Computed values

Compound & Space group & Case & experiment & Functional & Result \\
\hline
tetragonal Nb5In & P4/mmm & - & - & r2SCAN & density 8.63 g/cm³; energy above competing phases 15 meV/atom; cohesive energy 5.80 eV/atom; states at Fermi level 0.74 per eV per atom \\
cubic rhodium triantimonide (RhSb3) & Im-3 & - & density 7.9 g/cm³ (skutterudite, 298 K, X-ray density) & OFR2 & density 7.85 g/cm³; states at Fermi level 0.00 per eV per atom \\
orthorhombic Ta3C & Cmmm & - & - & r2SCAN & density 15.19 g/cm³; energy above competing phases 157 meV/atom; cohesive energy 8.24 eV/atom; states at Fermi level 0.44 per eV per atom \\
La4HfN5 & I4 & - & - & r2SCAN & density 7.80 g/cm³; energy above competing phases 27 meV/atom; cohesive energy 6.22 eV/atom; states at Fermi level 0.21 per eV per atom \\
tetragonal YSc2Mg2 & I4/mmm & - & - & PBEsol & density 3.08 g/cm³; energy above competing phases 34 meV/atom; states at Fermi level 1.61 per eV per atom \\
Gd8Lu7YO24 & P-1 & - & - & r2SCAN & density 8.88 g/cm³; energy above competing phases 50 meV/atom; cohesive energy 7.11 eV/atom \\
hexagonal Zr2MnFe3 & P6_3/mmc & - & - & r2SCAN & density 7.35 g/cm³; energy above competing phases 23 meV/atom; cohesive energy 4.94 eV/atom; states at Fermi level 0.38 per eV per atom \\
Ag4Hg3Sn2Se9 & P1 & - & - & r2SCAN+rVV10 & density 6.79 g/cm³; energy above competing phases 28 meV/atom; cohesive energy 2.81 eV/atom \\
tetragonal Tl4PbTe3 & I4/mcm & - & density 9.07 g/cm³ (tetragonal, experimental density) & r2SCAN+rVV10 & density 9.05 g/cm³; energy above competing phases -15 meV/atom; cohesive energy 2.90 eV/atom \\
inverse perovskite Sc3AlC & - & - & - & PBEsol & density 3.24 g/cm³; energy above competing phases -121 meV/atom; states at Fermi level 0.13 per eV per atom \\
rhombohedral CaHfN2 & R-3m & spin-paired calculation & - & r2SCAN & density 7.88 g/cm³; cohesive energy 6.32 eV/atom \\
orthorhombic Rh5Ga2As & Pbam & - & - & r2SCAN & density 10.85 g/cm³; energy above competing phases 12 meV/atom; cohesive energy 5.02 eV/atom; states at Fermi level 0.67 per eV per atom \\
B2 MgAu & Pm-3m & - & - & r2SCAN & density 10.50 g/cm³; energy above competing phases -52 meV/atom; cohesive energy 3.18 eV/atom; states at Fermi level 0.27 per eV per atom \\
Cd5SeS4 & R3m & - & - & r2SCAN+rVV10 & density 4.98 g/cm³; energy above competing phases 7 meV/atom; cohesive energy 2.92 eV/atom \\
rhombohedral ScTiN2 & R-3m & - & - & PBEsol & density 4.98 g/cm³; energy above competing phases -6 meV/atom; states at Fermi level 0.32 per eV per atom \\
tetragonal Cd4Te2SeS & I-42m & - & - & r2SCAN+rVV10 & density 5.56 g/cm³; energy above competing phases 26 meV/atom; cohesive energy 2.62 eV/atom \\
ScSbSe3 & R3m & - & - & vdW-DF3-opt2 & density 5.31 g/cm³; energy above competing phases 29 meV/atom \\
La5Bi4Te & Immm & - & - & r2SCAN & density 7.56 g/cm³; energy above competing phases 3 meV/atom; cohesive energy 4.54 eV/atom; states at Fermi level 0.30 per eV per atom \\
rhombohedral Hf3FeCo8 & R-3m & - & - & r2SCAN & density 11.17 g/cm³; energy above competing phases 65 meV/atom; cohesive energy 5.33 eV/atom; states at Fermi level 0.90 per eV per atom \\
orthorhombic Hf4NiN2 & Cmcm & - & - & r2SCAN & density 13.17 g/cm³; energy above competing phases 0 meV/atom; cohesive energy 6.99 eV/atom; states at Fermi level 0.48 per eV per atom \\
21R hexagonal perovskite Ba7Ca2Mn5O20 & - & - & - & r2SCAN+U & density 5.40 g/cm³; energy above competing phases -10 meV/atom \\
ErMo6S8 & R-3 & - & - & r2SCAN & density 6.12 g/cm³; energy above competing phases -18 meV/atom; states at Fermi level 0.37 per eV per atom \\
rhombohedral ordered HgSe0.2S0.8 & R3m & - & - & r2SCAN+rVV10 & density 7.65 g/cm³; energy above competing phases 43 meV/atom; cohesive energy 2.07 eV/atom; states at Fermi level 0.01 per eV per atom \\
orthorhombic MgCoGa2 & Cmcm & - & - & r2SCAN & density 6.09 g/cm³; energy above competing phases 76 meV/atom; cohesive energy 3.17 eV/atom; states at Fermi level 0.52 per eV per atom \\